Computed values

| Compound | Space group | System | Functional | Remark | Result | experimental value |
|---|---|---|---|---|---|---|
| orthorhombic ordered SnS0.5Se0.5 | Pmc2_1, no. 26 | - | SevenNet-0 (machine-learned potential) | doubtful: it includes the strain energy of another functional's geometry | ΔH_f -0.4 eV/atom | - |
| orthorhombic CGeSi2 | Pmm2, no. 25 | - | DFT (PBE) | - | longest C–neighbour distance in the first coordination sphere 2.107 angstrom | - |
| HT-clinoenstatite MgO3Si | - | - | DFT (PBE) | - | mass density 2.991 g/cm³; mean nearest-neighbour (NN) spacing 1.709 angstrom; a 10.18 angstrom; lattice parameter b 8.847 angstrom; unit-cell parameter c 5.368 angstrom; lattice angle β of the conventional cell 112.7 ° | MgO3Si (enstatite, Pbca): density 3.209 g/cm³ (298 K, specific gravity) |
| monoclinic RuIrO4 (ruthenium iridium oxide) | P2_1/c, no. 14 | - | r2SCAN meta-GGA | - | electronic DOS in a window of about ±0.4 eV centered on the Fermi energy 0.554 states/eV per atom | - |
| In2Ga3Sb5 | I-4m2 | +1.6% biaxial strain in the (001) plane | DFT (PBEsol) | - | mean in-plane stress σ_∥ (positive = tensile) 1.025 GPa | - |
| Ni5Te8 | P-3m1 | - | DFT (PBE) | - | atomic volume 22 Å^3/atom | - |
| orthorhombic O4SiW | Cmmm, no. 65 | - | DFT-LDA | - | mass density 8.281 g/cm³; mean nearest-neighbour (NN) spacing 1.800 angstrom; a 6.321 angstrom; lattice parameter b 6.558 angstrom; unit-cell parameter c 2.669 angstrom; average W-site bond length (6 nearest neighbors) 2.013 angstrom | - |
| MnSO4 | Cmcm | - | PBE+U | - | highest spin moment of any atom 4.563 μ_B | ordered moment 4.8 μB (orthorhombic, for Mn, 4.2 K) |
| monoclinic O2Si | C2/c, no. 15 | - | r2SCAN meta-GGA | doubtful | hole effective mass (harmonic mean over directions) 2.762 m_0 | - |
| μ-Co6Nb7 | - | (0001) plane strained biaxially by +1.5% | PET-OMat-S (machine-learned potential) | - | E_strain 5.877 meV per atom; mean in-plane stress σ_∥ (positive = tensile) 4.332 GPa | - |
| monoclinic Ta6WSi7 (tantalum tungsten silicide) | C2/m, no. 12 | - | MACE-MPA-0 (machine-learned potential) | - | ΔH_f -0.1 eV/atom | - |
| trigonal C2Ge2HfSi3 | P3m1, no. 156 | - | PET-OMat-S (machine-learned potential) | doubtful: it includes the strain energy of another functional's geometry | ΔH_f 0.1 eV/atom | - |